Formula & Space group & System & Theory & Remark & Result \\
\hline
Ir(111)-(2×2)-O (θ = 1/4, fcc sites) & - & O atom (bonded to H and C; donating an H bond to O) of intact adsorbed HCOOH, θ = 0.98 nm⁻² & r2SCAN ΔSCF on r2SCAN+rVV10 geometries & - & O 1s core-electron binding energy (CEBE) from E$_F$ on a scale anchored to one measured line 533.20 eV \\
gas-phase EI fragmentation GaH$_2$Cl + e⁻ → [GaH$_2$]⁺ + Cl + 2e⁻ & - & - & B2GP-PLYP-D3(BJ)//ωB97X-D3(BJ) & not checked against measurements & thermochemical onset at 0 K 11.50 eV \\
4H-SiC & P63mc & Mn on C's site, on the 2a site with 4 Si neighbours at a mean 1.89 Å & hybrid DFT (HSE06) & - & closest manganese–silicon distance, charge state -1 2.05 angstrom; off-center distance of the Mn dopant, charge state -1 1.09 angstrom \\
dissociation of adsorbed SiClOH into SiOH* and Cl* on Si-terminated t-WSi$_2$(112) (tetragonal) & - & - & rev-vdW-DF2 & this method missed its lab check & E$_a$ from the adsorbed reactant 0.35 eV \\
Co at the (11-24)[1-100] symmetric tilt grain boundary in hcp Ru & - & substituting for Ru, 3.1 solute atoms per nm² & PBEsol + Landauer transport & the same calculation in r2SCAN missed its lab check on pure metals' clean boundaries; the functionals differ widely on the added resistance; what a magnetic solute adds depends strongly on the functional; the functionals differ on the solute's moment; may not be converged; its magnetic state is unsure & spin-resolved specific resistance (spin up) 1.44 fΩ m²; spin-resolved specific resistance (spin down) 1.46 fΩ m² \\
wurtzite AlN with Ca on 16.7% of the cation sites and Ti on 16.7% of the cation sites & - & stress-free, one quasi-random Al32Ca8Ti8N48 cell & r2SCAN+rVV10 & - & average Z*$_{Born}$(Al) for directions perpendicular to c 2.67 e; average Born effective charge of Al along the c axis 2.78 e; average Z*$_{Born}$(Ca) for directions perpendicular to c 2.21 e; average Born effective charge of Ca along the c axis 2.29 e; average Z*$_{Born}$(Ti) for directions perpendicular to c 3.39 e; average Born effective charge of Ti along the c axis 3.58 e \\
CH$_3$O adsorbate on a Sc/Si-terminated ScSi(010) slab (bulk axes c < a < b) & - & - & RPBE//rev-vdW-DF2 & the same calculation in rev-vdW-DF2 missed its lab check & formation energy E$_f$ with respect to gaseous CH$_4$, H$_2$O and H$_2$ -0.10 eV \\
non-crystalline MgSiO$_3$ & - & reaction Mg-O + H2O → Mg-OH + H-O of one molecule with one Mg-O bond, single 1.91 Å bond chosen for low E$_{TS}$, 5 O around the attacked Mg, 1 Si and 2 Mg around the leaving O, whose other bonds make 88° and 170° with this one & r2SCAN on r2SCAN+rVV10 geometries & barely checked against measurements; a learned potential made the glass; other bonds change too; probably about 0.2 eV too low, to judge by coupled cluster on molecules; the search is unsure in glasses with a metal; includes the molecule's move from another atom, where it may react more easily; the attacked bond doesn't fully break & reaction barrier measured from the molecule's most stable state beside the bond 0.60 eV \\